Calculated properties

When Hf2N2S in #164 is calculated with r²SCAN, the maximum phonon wavenumber is 728 cm^-1, the highest longitudinal-optic mode frequency at the Brillouin zone centre is 696 cm^-1, the phonon band centre is 333 cm^-1, the θD (from mean phonon frequency) is 640 K, the largest phonon DOS gap is 79 cm^-1 and the zero-point vibrational energy is 62.0 meV/atom.
When conduction electrons in CsGeTaS5 in #2 is calculated with r2SCAN with spin–orbit coupling (remark: The undoped crystal's own electrons and holes change the coefficient by 10 μV/K or more up to 10¹⁸ per cm³ at 900 K, and the second set's often at heavier doping and lower temperature too. Those values hang on the gap, and on giving electrons and holes the same relaxation time. r2SCAN usually makes a gap too narrow. HSE06 gives these bands a gap of 1.70 eV), the thermoelectric power (TEP) at 600 K with doping of 1e+18 per cubic centimetre is -603 μV/K, the thermoelectric power (TEP) at 600 K with doping of 1e+19 per cubic centimetre is -404 μV/K, the thermoelectric power (TEP) at 600 K with doping of 1e+20 per cubic centimetre is -209 μV/K and the thermoelectric power (TEP) at 600 K with doping of 1e+21 per cubic centimetre is -40 μV/K.
We ran r2SCAN+rVV10 and r2SCAN on silicon monotelluride (SiTe) in #5 and found that its average LO phonon energy is 20 meV.
We ran r²SCAN on Zr3Al2 in #136 and found that its superconducting gap Δ is 1.3 meV, its relative variation of the superconducting energy gap Δ is 67 %, its superconducting London penetration depth is 100 nm, its coherence length ξ is 18 nm, its electronic heat capacity coefficient renormalised by electron-phonon coupling is 28 mJ/(K² mol of formula units) and its density of states at the Fermi level for both spins is 1.19 per eV per atom.